Computed values

Task: estimate the LAK result for CuSnBiTe in R3m.
Answer: electronic density of states near the Fermi level (within about 0.2 eV) 0.093 states/eV per atom

Q: What does MS1 give for La2Cd4Zn2GaSn in C222, no. 21?
A: The electronic density of states near the Fermi level (within about 0.2 eV) is 0.351 states/eV per atom.

Task: estimate the rev-vdW-DF2 result for NbWAu8 in Cmmm.
Answer: electronic density of states near the Fermi level (within about 0.2 eV) 0.468 states/eV per atom

Q: What does DFT (LDA) give for BaSrTa2N2S4 in I4mm, no. 107?
A: The electronic density of states near the Fermi level (within about 0.2 eV) is 0.201 states/eV per atom.